Within G0W0+BSE, thortveitite-type In2Si2O7 (under 10 GPa pressure) is found to have a median energy of the optical transitions of 11.21 eV.